Calculated properties

According to r²SCAN, the (110) YMnAu4 surface in No. 123 (7.5 Å thick) has an average nearest-neighbour interatomic distance of 2.841 Å, a film thickness t from the outermost nuclear positions of 5.363 Å and a minimum nearest-neighbour distance of 2.756 Å. According to PBEsol, a (10-10) slab of CrV<sub>2</sub>B<sub>6</sub> in P6/mmm, no. 191 (film 17.8 angstroms in thickness) has an average nearest-neighbour interatomic distance of 1.886 Å, a film thickness t from the outermost nuclear positions of 16.39 Å and a minimum nearest-neighbour distance of 1.659 Å. At the HSE06 level, a (110) slab of Sn<sub>3</sub>Sr<sub>2</sub>O<sub>8</sub> in C2/m, no. 12 (film 5.6 angstroms in thickness) shows an average nearest-neighbour interatomic distance of 2.068 Å, a film thickness t from the outermost nuclear positions of 4.063 Å and a minimum nearest-neighbour distance of 1.912 Å. At the HSE06 level, a (100) slab of Sc<sub>2</sub>S<sub>2</sub>Se in Immm, no. 71 (film 14.9 angstroms in thickness) shows an average nearest-neighbour interatomic distance of 2.502 Å, a film thickness t from the outermost nuclear positions of 13.43 Å and a minimum nearest-neighbour distance of 2.362 Å. According to r²SCAN, the (101) surface of YB2C2 in I4/mcm (10.6 Å film) has an average nearest-neighbour interatomic distance of 1.710 Å, a film thickness t from the outermost nuclear positions of 9.216 Å and a minimum nearest-neighbour distance of 1.408 Å. According to HSE06, a (11-20) slab of InCdTlBr<sub>6</sub> in P312, no. 149 (film 3.5 angstroms in thickness) has an average nearest-neighbour interatomic distance of 2.594 Å, a film thickness t from the outermost nuclear positions of 3.227 Å and a minimum nearest-neighbour distance of 2.474 Å. According to r²SCAN, a (11-20) slab of IrB<sub>3</sub> in P6<sub>3</sub>/mmc, no. 194 (film 5.8 angstroms in thickness) has an average nearest-neighbour interatomic distance of 1.800 Å, a film thickness t from the outermost nuclear positions of 4.461 Å and a minimum nearest-neighbour distance of 1.621 Å. At the r²SCAN level, a (001) slab of CoLaC in P2<sub>1</sub>/c, no. 14 (film 11.1 angstroms in thickness) shows an average nearest-neighbour interatomic distance of 2.124 Å, a film thickness t from the outermost nuclear positions of 9.895 Å and a minimum nearest-neighbour distance of 1.810 Å. According to r²SCAN, the (001) surface of In8Sn in I4/mmm (10.0 Å film) has an average nearest-neighbour interatomic distance of 3.216 Å, a film thickness t from the outermost nuclear positions of 7.486 Å and a minimum nearest-neighbour distance of 3.192 Å. According to r²SCAN, a (10-10) slab of Al<sub>3</sub>Ni<sub>2</sub>Pt in P-3m1, no. 164 (film 10.8 angstroms in thickness) has an average nearest-neighbour interatomic distance of 2.458 Å, a film thickness t from the outermost nuclear positions of 9.665 Å and a minimum nearest-neighbour distance of 2.343 Å. According to r²SCAN, a (001) slab of Cr<sub>2</sub>ScTe<sub>4</sub> in C2/m, no. 12 (film 12.2 angstroms in thickness) has an average nearest-neighbour interatomic distance of 2.709 Å, a film thickness t from the outermost nuclear positions of 11.93 Å and a minimum nearest-neighbour distance of 2.618 Å. According to PBEsol, a (100) slab of iridium monoboride in Pnma, no. 62 (film 11.5 angstroms in thickness) has an average nearest-neighbour interatomic distance of 2.087 Å, a film thickness t from the outermost nuclear positions of 10.02 Å and a minimum nearest-neighbour distance of 2.037 Å. At the r²SCAN level, a (001) slab of Cu<sub>7</sub>Ag<sub>2</sub> in Immm, no. 71 (film 12.5 angstroms in thickness) shows an average nearest-neighbour interatomic distance of 2.530 Å, a film thickness t from the outermost nuclear positions of 10.80 Å and a minimum nearest-neighbour distance of 2.492 Å. At the r²SCAN level, the (101) surface of Sc4TiIn5 in P4/mmm (9.3 Å film) (remark: doubtful) shows an average nearest-neighbour interatomic distance of 2.998 Å, a film thickness t from the outermost nuclear positions of 8.622 Å and a minimum nearest-neighbour distance of 2.747 Å. According to HSE06, a (010) slab of HgCdSe<sub>2</sub> in Cm, no. 8 (film 10.8 angstroms in thickness) has an average nearest-neighbour interatomic distance of 2.619 Å, a film thickness t from the outermost nuclear positions of 9.108 Å and a minimum nearest-neighbour distance of 2.583 Å. According to r²SCAN, the (11-20) surface of In3Ga2As2Sb3 in R3m (6.6 Å film) has an average nearest-neighbour interatomic distance of 2.605 Å, a film thickness t from the outermost nuclear positions of 5.234 Å and a minimum nearest-neighbour distance of 2.414 Å.